DFT results

Ta$_{2}$MoN$_{3}$ (space group P$\bar{6}$m2) was studied in DFT-PBEsol, where its elastic stiffness constant C$_{33}$ equals 760.0 GPa, its elastic stiffness constant C$_{44}$ equals 170.8 GPa, its polarization-averaged intraband plasma energy equals 3.993 eV, its ab-plane unscreened plasma frequency equals 4.339 eV, its free-carrier plasma energy in the c direction equals 3.190 eV and its orientationally averaged ρλ figure of merit equals 12.15 10⁻¹⁶ Ω m².
Within DFT-PBEsol, ordered Mg$_{0.5}$Zn$_{0.5}$O (space group R3m) is found to have an elastic stiffness constant C$_{33}$ of 221.9 GPa, an elastic stiffness constant C$_{44}$ of 35.64 GPa, a polycrystalline Poisson's ratio ν (Hill average) of 0.357, a polycrystalline longitudinal elastic wave velocity v$_{l}$ of 6.648 km/s, a S-wave velocity of the polycrystalline material of 3.134 km/s and a Debye temperature Θ$_{D}$ from the average sound velocity of 460.9 K.
Pd$_{2}$Cd$_{3}$ (space group P$\bar{3}$m1) was studied in DFT (LDA), where its elastic stiffness constant C$_{33}$ equals 224.0 GPa, its elastic stiffness constant C$_{44}$ equals 19.89 GPa, its polycrystalline Poisson's ratio ν (Hill average) equals 0.397, its polycrystalline longitudinal elastic wave velocity v$_{l}$ equals 3.976 km/s, its S-wave velocity of the polycrystalline material equals 1.644 km/s and its Debye temperature Θ$_{D}$ from the average sound velocity equals 210.0 K.
Ni$_{3}$Sn$_{2}$Te$_{2}$ (space group R$\bar{3}$m) was studied in DFT-PBEsol, where its elastic stiffness constant C$_{33}$ equals 116.5 GPa, its elastic stiffness constant C$_{44}$ equals 48.01 GPa, its polycrystalline Poisson's ratio ν (Hill average) equals 0.306, its polycrystalline longitudinal elastic wave velocity v$_{l}$ equals 3.867 km/s, its S-wave velocity of the polycrystalline material equals 2.043 km/s and its Debye temperature Θ$_{D}$ from the average sound velocity equals 256.5 K.